amorphous indium gallium oxide with an atomic In:Ga ratio of 1:2, O atom (bonded to 2 Ga; to 1 In and 2 Ga without the defect; 3.16 Å from the defect) at an O vacancy holding two H (charge 0; as two H on metals; the missing O was bonded to 1 In and 2 Ga; nearest metals Ga at 1.9 Å, In at 2.4 Å, In at 3.1 Å, Ga at 3.3 Å and Ga at 3.4 Å)
functional: LAK on r2SCAN geometries
remark: such values missed their lab check; a learned potential made the glass; includes a lasting rearrangement of the glass
¹⁷O quadrupolar coupling constant C_Q: -4.36 MHz

amorphous In-Ga-Zn-O (In:Ga:Zn = 5:1:6), O atom (bonded to 2 In and 2 Zn; 3.60 Å from the defect) at an O vacancy (charge 0; the missing O was bonded to 3 In; nearest metals In at 1.3 Å, In at 2.2 Å, In at 3.0 Å, Zn at 3.3 Å and In at 3.3 Å)
functional: DFT-r2SCAN
remark: such values missed their lab check; a learned potential made the glass; includes a lasting rearrangement of the glass
¹⁷O quadrupolar coupling constant C_Q: -1.16 MHz
asymmetry parameter of the nuclear quadrupole interaction: 0.82

amorphous In-Ga-Zn-O (In:Ga:Zn = 3:1:1), O atom (bonded to 3 In; 3.45 Å from the defect) at an O vacancy (charge +2; the missing O was bonded to 4 In; nearest metals In at 2.3 Å, In at 2.4 Å, In at 2.5 Å, In at 2.6 Å and In at 3.6 Å)
functional: DFT-r2SCAN
remark: such values missed their lab check; a learned potential made the glass
¹⁷O quadrupolar coupling constant C_Q: 4.43 MHz
asymmetry parameter of the nuclear quadrupole interaction: 0.49

melt-quenched amorphous InGaZnO₄ (quench rate 3 K/ps), O atom (bonded to 2 In, 1 Ga and 1 Zn; 3.71 Å from the defect) at interstitial H (charge -1; as H on metal; nearest metals In at 1.9 Å, Zn at 1.9 Å, Zn at 2.5 Å, In at 3.2 Å and In at 3.3 Å)
functional: DFT-r2SCAN
remark: such values missed their lab check; a learned potential made the glass; usually not the lowest form at this charge; includes a lasting rearrangement of the glass
¹⁷O quadrupolar coupling constant C_Q: 1.58 MHz
asymmetry parameter of the nuclear quadrupole interaction: 0.89

amorphous In-Ga-Zn oxide (In:Ga:Zn = 3:1:2), O atom (bonded to 4 Zn; 3.54 Å from the defect) at an O vacancy (charge +2; the missing O was bonded to 2 In and 2 Zn; nearest metals Zn at 1.9 Å, In at 2.2 Å, In at 2.3 Å, Zn at 2.5 Å and In at 3.6 Å)
functional: HSE06 on r2SCAN geometries
remark: such values missed their lab check; a learned potential made the glass
¹⁷O quadrupolar coupling constant C_Q: -3.25 MHz

non-crystalline Ga₂O₃, O atom (bonded to 3 Ga at 1.84 to 1.87 Å), defect-free, quenched sample 4
functional: DFT-r2SCAN
remark: such values missed their lab check; a learned potential made the glass
¹⁷O quadrupolar coupling constant C_Q: 5.83 MHz
asymmetry parameter of the nuclear quadrupole interaction: 0.13

amorphous In-Ga-Zn-O (In:Ga:Zn = 4:2:3), O atom (bonded to 1 In, 1 Ga and 2 Zn; 2.90 Å from the defect) at an O vacancy holding two H (charge 0; as two H on metals; the missing O was bonded to 4 In; nearest metals In at 2.1 Å, In at 2.2 Å, In at 2.6 Å, In at 2.6 Å and In at 3.3 Å)
functional: HSE06 on r2SCAN geometries
remark: such values missed their lab check; a learned potential made the glass
¹⁷O quadrupolar coupling constant C_Q: -2.00 MHz

amorphous indium gallium oxide with an atomic In:Ga ratio of 1:1, O atom (bonded to 2 In and 1 Ga; 3.27 Å from the defect) at an O vacancy holding one H (charge +1; as H on metal; the missing O was bonded to 2 In and 1 Ga; nearest metals Ga at 1.7 Å, In at 2.1 Å, In at 2.8 Å, Ga at 3.1 Å and Ga at 3.2 Å)
functional: LAK on r2SCAN geometries
remark: such values missed their lab check; a learned potential made the glass
¹⁷O quadrupolar coupling constant C_Q: 4.96 MHz

amorphous indium zinc oxide with an atomic In:Zn ratio of 1:5, O atom (of a hydroxyl; neighbours Zn at 1.95 Å (which has 4 O), In at 2.23 Å (5 O); H at 0.996 Å; 1.0 Å from the defect) at interstitial H (charge -1; as a hydroxyl; nearest metals Zn at 2.4 Å, Zn at 2.5 Å, In at 2.6 Å, Zn at 2.7 Å and In at 2.9 Å)
functional: HSE06 on r2SCAN geometries
remark: such values missed their lab check; a learned potential made the glass; it may ionize in a larger cell; metals trap two of the electrons, and in HSE06 such forms are almost never as stable as charge +1
¹⁷O quadrupolar coupling constant C_Q: 6.01 MHz
asymmetry parameter of the nuclear quadrupole interaction: 0.31

amorphous In-Ga-Zn-O (In:Ga:Zn = 1:2:1), O atom (bonded to 2 In and 1 Ga at 1.90 to 2.18 Å), defect-free, quenched sample 2
functional: LAK on r2SCAN geometries
remark: such values missed their lab check; a learned potential made the glass
¹⁷O quadrupolar coupling constant C_Q: 3.55 MHz

amorphous In-Ga-Zn oxide (In:Ga:Zn = 2:2:1), O atom (bonded to 2 In, 1 Ga and 1 Zn; to 2 In and 1 Ga without the defect; 3.89 Å from the defect) at interstitial H (charge +1; as a hydroxyl; nearest metals Zn at 2.4 Å, Zn at 2.4 Å, In at 2.7 Å, In at 3.4 Å and Ga at 3.5 Å)
functional: LAK on r2SCAN geometries
remark: such values missed their lab check; a learned potential made the glass
¹⁷O quadrupolar coupling constant C_Q: 3.57 MHz

amorphous In-Ga-Zn oxide (In:Ga:Zn = 1:3:2), O atom (neighbours Ga at 1.87 Å (which has 4 O), Ga at 1.92 Å (3 O), In at 2.09 Å (5 O); 2.3 Å from the defect) at an O vacancy (charge 0; the missing O was bonded to 1 In, 1 Ga and 1 Zn; nearest metals Ga at 1.4 Å, Zn at 1.6 Å, In at 2.4 Å, Ga at 3.1 Å and In at 3.4 Å)
functional: LAK on r2SCAN geometries
remark: such values missed their lab check; a learned potential made the glass
¹⁷O quadrupolar coupling constant C_Q: 5.78 MHz
asymmetry parameter of the nuclear quadrupole interaction: 0.18

amorphous indium gallium oxide with an atomic In:Ga ratio of 2:1, O atom (bonded to 1 In and 2 Ga; 2.89 Å from the defect) at interstitial H (charge -1; as H on metal; nearest metals Ga at 1.5 Å, Ga at 2.6 Å, Ga at 2.9 Å, In at 2.9 Å and In at 3.3 Å)
functional: LAK on r2SCAN geometries
remark: such values missed their lab check; a learned potential made the glass; usually not the lowest form at this charge; includes a lasting rearrangement of the glass
¹⁷O quadrupolar coupling constant C_Q: 5.67 MHz

amorphous In-Ga-Zn oxide (In:Ga:Zn = 2:1:2), O atom (bonded to 1 In, 1 Ga and 1 Zn; 1.82 Å from the defect) at an O vacancy holding two H (charge +2; as one H on metal and a hydroxyl; the missing O was bonded to 1 In, 1 Ga and 2 Zn; nearest metals Zn at 1.8 Å, Zn at 2.0 Å, Ga at 2.2 Å, In at 2.9 Å and Zn at 3.3 Å)
functional: DFT-r2SCAN
remark: such values missed their lab check; a learned potential made the glass
¹⁷O quadrupolar coupling constant C_Q: 3.68 MHz
asymmetry parameter of the nuclear quadrupole interaction: 0.41

amorphous In-Zn oxide (In:Zn = 1:3), O atom (bonded to 4 Zn; 2.76 Å from the defect) at an O vacancy holding two H (charge 0; as two H on metals; the missing O was bonded to 1 In and 3 Zn; nearest metals Zn at 1.9 Å, Zn at 2.1 Å, Zn at 2.2 Å, In at 2.3 Å and Zn at 3.0 Å)
functional: DFT-r2SCAN
remark: such values missed their lab check; a learned potential made the glass
¹⁷O quadrupolar coupling constant C_Q: -1.79 MHz
asymmetry parameter of the nuclear quadrupole interaction: 0.45

amorphous In-Ga-Zn oxide (In:Ga:Zn = 4:1:1), O atom (bonded to 3 In and 1 Ga; 2.64 Å from the defect) at an O vacancy holding one H (charge +1; as H on metal; the missing O was bonded to 2 In and 2 Ga; nearest metals Ga at 1.8 Å, Ga at 2.0 Å, In at 2.3 Å, In at 2.4 Å and Ga at 3.4 Å)
functional: HSE06 on r2SCAN geometries
remark: such values missed their lab check; a learned potential made the glass
¹⁷O quadrupolar coupling constant C_Q: 3.48 MHz

amorphous indium zinc oxide with an atomic In:Zn ratio of 5:1, O atom (bonded to 1 In and 2 Zn; 3.73 Å from the defect) at an O vacancy (charge +2; the missing O was bonded to 1 In and 2 Zn; nearest metals In at 2.4 Å, Zn at 2.4 Å, Zn at 2.7 Å, In at 3.6 Å and In at 3.7 Å)
functional: LAK on r2SCAN geometries
remark: such values missed their lab check; a learned potential made the glass
¹⁷O quadrupolar coupling constant C_Q: 4.54 MHz

amorphous indium gallium oxide with an atomic In:Ga ratio of 3:1, O atom (bonded to 3 In and 1 Ga; 3.51 Å from the defect) at interstitial H (charge -1; as H on metal; nearest metals In at 1.8 Å, In at 2.0 Å, Ga at 2.8 Å, In at 3.0 Å and Ga at 3.7 Å)
functional: HSE06 on r2SCAN geometries
remark: such values missed their lab check; a learned potential made the glass; usually not the lowest form at this charge
¹⁷O quadrupolar coupling constant C_Q: 2.06 MHz

amorphous In-Ga-Zn-O (In:Ga:Zn = 2:1:1), O atom (bonded to 3 In at 2.02 to 2.14 Å), defect-free, quenched sample 2
functional: r2SCAN with semicore states
remark: such values missed their lab check; a learned potential made the glass; the sign means little, as η is near 1
¹⁷O quadrupolar coupling constant C_Q: 5.42 MHz

amorphous In-Ga-Zn-O (In:Ga:Zn = 1:1:4), O atom (bonded to 1 In and 3 Zn; 3.92 Å from the defect) at an O vacancy holding two H (charge +2; as one H on metal and a hydroxyl; the missing O was bonded to 1 Ga and 2 Zn; nearest metals Ga at 1.8 Å, Zn at 1.9 Å, Zn at 2.9 Å, Ga at 3.3 Å and Zn at 3.4 Å)
functional: LAK on r2SCAN geometries
remark: such values missed their lab check; a learned potential made the glass
¹⁷O quadrupolar coupling constant C_Q: -2.84 MHz

amorphous indium zinc oxide with an atomic In:Zn ratio of 1:1, O atom (bonded to 3 In and 1 Zn; 3.96 Å from the defect) at an O vacancy (charge +2; the missing O was bonded to 3 In and 2 Zn; nearest metals In at 2.0 Å, In at 2.4 Å, Zn at 2.5 Å, Zn at 2.7 Å and In at 2.7 Å)
functional: HSE06 on r2SCAN geometries
remark: such values missed their lab check; a learned potential made the glass
¹⁷O quadrupolar coupling constant C_Q: 3.77 MHz

amorphous In-Ga-Zn-O (In:Ga:Zn = 10:1:1), O atom (bonded to 2 In and 1 Ga; 3.92 Å from the defect) at an O vacancy (charge +2; the missing O was bonded to 4 In; nearest metals In at 2.2 Å, In at 2.5 Å, In at 2.6 Å, In at 2.6 Å and In at 3.7 Å)
functional: DFT-r2SCAN
remark: such values missed their lab check; a learned potential made the glass
¹⁷O quadrupolar coupling constant C_Q: 2.61 MHz
asymmetry parameter of the nuclear quadrupole interaction: 0.40

amorphous In-Ga-Zn oxide (In:Ga:Zn = 1:1:2), O atom (bonded to 1 In and 2 Zn; 3.49 Å from the defect) at interstitial H (charge +1; as a hydroxyl; nearest metals In at 2.5 Å, Zn at 2.5 Å, In at 2.7 Å, In at 2.7 Å and Zn at 2.7 Å)
functional: LAK on r2SCAN geometries
remark: such values missed their lab check; a learned potential made the glass
¹⁷O quadrupolar coupling constant C_Q: -1.84 MHz

amorphous In-Ga-Zn oxide (In:Ga:Zn = 2:1:3), O atom (bonded to 2 In and 1 Ga; 3.68 Å from the defect) at interstitial H (charge -1; as H on metal; nearest metals Zn at 1.6 Å, Zn at 1.9 Å, Zn at 2.8 Å, Zn at 3.0 Å and In at 3.1 Å)
functional: LAK on r2SCAN geometries
remark: such values missed their lab check; a learned potential made the glass; the structure isn't a minimum in HSE06; usually not the lowest form at this charge
¹⁷O quadrupolar coupling constant C_Q: 4.27 MHz

amorphous Ga-Zn oxide (Ga:Zn = 1:5), O atom (bonded to 4 Zn; 3.12 Å from the defect) at interstitial H (charge +1; as a hydroxyl; nearest metals Zn at 2.4 Å, Zn at 2.5 Å, Zn at 2.5 Å, Zn at 2.6 Å and Zn at 2.6 Å)
functional: DFT-r2SCAN
remark: such values missed their lab check; a learned potential made the glass
¹⁷O quadrupolar coupling constant C_Q: -0.31 MHz
asymmetry parameter of the nuclear quadrupole interaction: 0.78

amorphous gallium zinc oxide with an atomic Ga:Zn ratio of 1:1, O atom (bonded to 2 Ga and 1 Zn; 2.89 Å from the defect) at interstitial H (charge -1; as a hydroxyl; nearest metals Ga at 2.2 Å, Ga at 2.4 Å, Zn at 2.4 Å, Zn at 2.6 Å and Zn at 2.7 Å)
functional: LAK on r2SCAN geometries
remark: such values missed their lab check; a learned potential made the glass; metals trap two of the electrons, and in HSE06 such forms are almost never as stable as charge +1; includes a lasting rearrangement of the glass
¹⁷O quadrupolar coupling constant C_Q: 5.93 MHz

amorphous In2O3, O atom (bonded to 3 In; 3.08 Å from the defect) at an O vacancy holding one H (charge +1; as H on metal; the missing O was bonded to 3 In; nearest metals In at 2.0 Å, In at 2.2 Å, In at 2.5 Å, In at 3.2 Å and In at 3.7 Å)
functional: DFT-r2SCAN
remark: such values missed their lab check; a learned potential made the glass
¹⁷O quadrupolar coupling constant C_Q: 5.33 MHz
asymmetry parameter of the nuclear quadrupole interaction: 0.61

amorphous indium zinc oxide with an atomic In:Zn ratio of 2:1, O atom (bonded to 2 In and 2 Zn at 1.89 to 2.19 Å), defect-free, quenched sample 2
functional: LAK on r2SCAN geometries
remark: such values missed their lab check; a learned potential made the glass
¹⁷O quadrupolar coupling constant C_Q: 2.42 MHz